Calculated properties

interstitial H near the interface of amorphous Al2O3 on β-Ga2O3(-201), 0.0 Å into the β-Ga2O3 from interface 2, bonded to 1 O at charge +1, bonded to 1 Ga at charge -1; HISS (remark: one site in one model; a metastable level in HSE06; the H stays a proton, with its electrons on the stack's own atoms; its depth differs with its charge; the same calculation in HSE06 missed its lab check); (0/-1) trap energy level above the β-Ga<sub>2</sub>O<sub>3</sub> valence band (E<sub>T</sub> − E<sub>V</sub>): 3.58 eV
vacant oxygen site near the boundary between amorphous SiO<sub>2</sub> and the (-201) face of β-phase Ga<sub>2</sub>O<sub>3</sub>, 1.4 Å into the amorphous SiO2 from interface 1, at a site bonded to 2 Si; DFT (r2SCAN) (remark: one site in one model; a metastable level in HSE06; the same calculation in HSE06 missed its lab check); (+1/0) trap energy level above the β-Ga<sub>2</sub>O<sub>3</sub> valence band (E<sub>T</sub> − E<sub>V</sub>): 1.76 eV